Within HISS, Li$_{\mathrm{Hf}}$ in monoclinic HfO$_{2}$ (spin-polarized, total moment 0 μB at charge state -1 and 1 μB at charge state -2, not the lowest-energy structure but a metastable one at charge state -2) (remark: one charge is never the lowest (negative U); this method missed its lab check) is found to have a double acceptor level (−/2−) above E$_{v}$ of 2.59 eV and a double acceptor level (−/2−) below E$_{c}$ of 3.98 eV.

Diffusion of interstitial iron in ordered Hf$_{0.5}$Zr$_{0.5}$O$_{2}$ (Pc, monoclinic) (an ordered alloy, path: the lowest for long-range travel along one line, charge 0) was studied in DFT-r2SCAN (remark: a rival form or path lies close; the supercell may bias an open shell's anisotropy; not checked against measurements), where its strain derivative of the migration barrier for biaxial strain in the (001) plane (tensile positive) equals -87 meV/% and its strain derivative of the migration barrier for uniaxial stress along [100] (tensile strain positive) equals -55 meV/%.

Within r2SCAN+rVV10, the reaction Hf(NMe2)4 → Hf(NMe2)3* + NMe2* (Hf(NMe2)4 = tetrakis(dimethylamido)hafnium) at a full inhibitor layer of butanethiol (bound by BuSH → C4H9S* + ½ H2; 6.1 per nm²) on pristine Cu(111) (simulation cell cross-section 1.48 nm²) (remark: not checked against measurements; a surface atom is drawn up, over an unknown barrier; from a constrained structure, not a true saddle; its electronic state is in doubt) is found to have an E$_{TS}$ relative to the separated reactants of 3.71 eV and an E$_{TS}$ − E$_{IS}$, with the adsorbed state as initial state (IS) of 4.19 eV.

An O atom (bonded to 2 In and 2 Zn; 3.03 Å from the defect) at interstitial H (charge -1; as H on metal; nearest metals In at 1.8 Å, In at 2.5 Å, In at 2.9 Å, In at 3.2 Å and Zn at 3.3 Å) in amorphous In-Ga-Zn-O (In:Ga:Zn = 2:1:3) was studied in LAK on r2SCAN geometries (remark: such values missed their lab check; a learned potential made the glass; usually not the lowest form at this charge), where its nuclear quadrupole coupling constant C_Q of ¹⁷O equals 1.92 MHz.

Within r2SCAN+rVV10, Hf(NMe2)4 adsorbed on a free monolayer of MoS2, with one top S in 16 missing (molecularly adsorbed at 0.72 per nm²) (remark: the gap nearly closes, so it's sensitive to the cell and method) is found to have a Bader net charge on the adsorbed molecule or its fragments of 0.09 e and an adsorption-induced vacuum level shift of -0.34 eV.

Within r2SCAN+rVV10, the reaction Si-O + NH3 → Si-NH2 + H-O of one molecule with one Si-O bond in amorphous SiO2 of ordinary density, built by bond switching (lowest found in a search over such bonds) (remark: this method missed its lab check on reaction energies; the glass is a bond-switching model) is found to have an energy change on reaction, starting from the free gas and the gas-free glass (negative when favoured) of -0.44 eV.

a Si dangling bond (backed by two Ge and one Si) with Al in place of the Si near the interface of HfO2/SiO2 on Si0.75Ge0.25(001) strained to Si (0.6 Å into Si$_{0.75}$Ge$_{0.25}$ from interface 4, bottom Si$_{0.75}$Ge$_{0.25}$ (001) face / SiO$_{2}$) was studied in HISS (remark: one site in one model; one charge is only metastable; the defect moves or rebonds away from this site; the same calculation in HSE06 missed its lab check), where its ε(-1/-2) − E$_{VBM}$, Si$_{0.75}$Ge$_{0.25}$ equals -0.21 eV.

Within optB86b-vdW, an antiparallel bilayer of ZrSe2 on GaSe sliding from AbbA BaC to AbbA CbA stacking (registry given bottom first, anions in caps, strained to a shared lattice constant a) (remark: not checked against measurements) is found to have a lattice constant of 3.768 Å, a change in the electrostatic potential jump, upper minus lower vacuum of -59.7 mV and an out-of-plane 2D switchable polarisation (magnitude of ΔP$_{z}$/2) of 0.264 pC/m.

adsorbed AsH$_{3}$ on the O-terminated TiN(111) surface, where O fully occupies the next N layer and every third O carries one H (molecularly adsorbed at 1.08 per nm²) was studied in rev-vdW-DF2 (remark: not checked against measurements; an idealized termination), where its ΔE$_{ads}$ (negative means binding) equals -0.31 eV.

The reaction [C2H5O]* + MoO2Cl2 → Cl* + [C2H5O]MoO2Cl at a full inhibitor layer of ethanol (bound by EtOH → C2H5O* + ½ H2; 5.7 per nm²) on bare Ru(0001) (1.57 nm² cell) was studied in optB88-vdW//r2SCAN+rVV10 (remark: not checked against measurements), where its reaction energy with the products still adsorbed, referenced to the separated reactants equals -1.13 eV and its energy of the separated products relative to the separated reactants equals -0.05 eV.

Within r2SCAN+rVV10, the etch step *WO2 + *Cl → WO2Cl(g) (the W is an adatom, and takes Cl from the terrace) on W(110) with its terrace covered by 0.9 Cl per nm² (1.13 nm^2 surface supercell) (remark: not checked against measurements; the open-shell product is less sure) is found to have an E$_{rxn}$ to the isolated products of 6.26 eV, a desorption energy of the volatile product of 5.57 eV and an E$_{des}$ of the product from its lowest-energy adsorbed state found of 5.66 eV.

Within ωB97X-D3(BJ), the gas-phase oxidative addition Ni(CO)3 + SiH2Cl2 → Ni(SiH2Cl)Cl(CO)3 (remark: a species has a lower, rearranged form; the path may end in a higher isomer of the product) is found to have a ΔS$_{r}$(T = 298 K, P = 1 bar) of -158.4 J/(mol K) and a zero-point energy correction to the reaction enthalpy of 3.2 kJ/mol.

Within DFT (LDA), a 4-layer stack of BN in Ab Ca Ab Bc stacking (atomic planes listed from the bottom, A/B/C for anions and a/b/c for cations) (remark: not checked against measurements) is found to have an energy of the valence band top measured from the vacuum level above of -5.886 eV and a CBM vs. vacuum (top surface) of -1.780 eV.

Within ωB97M-V/C-PCM//B3LYP-D4 with no outer waters, the aqueous half-reaction [MoO2F4]²⁻ + H⁺ + e⁻ ⇌ [MoOF4(OH)]²⁻ (remark: the same calculation in ωB97M-V/SMD missed its lab check) is found to have a standard electrode potential relative to the standard hydrogen electrode (SHE) of 0.34 V.

Within DFT-r2SCAN, a Ga atom (bonded to 4 O; 3.88 Å from the defect) at interstitial H (charge +1; as a hydroxyl; nearest metals Zn at 2.4 Å, In at 2.6 Å, In at 2.7 Å, Zn at 2.9 Å and Zn at 3.0 Å) in a-InGaZnO$_{4}$ (cooling rate 3 K/ps) (remark: such values missed their lab check; a learned potential made the glass) is found to have a gallium-71 quadrupolar coupling C_Q of 10.1 MHz and an asymmetry parameter η of the electric field gradient tensor of 0.57.

Within LC-ωPBE + transition-state theory with a kT/h prefactor, a C dangling bond (backed by three C) near the interface of SiO2 on diamond(111) (0.8 Å into the diamond from interface 2, total charge 0, reaction: C• + H2 → C-H + H) (remark: one path at one site in one model; not checked against measurements) is found to have a log10 of the ZPE-corrected reverse rate constant in s⁻¹ at 125 °C of 7.9 and a log10 of the ZPE-corrected reverse rate constant in s⁻¹ at 400 °C of 10.2.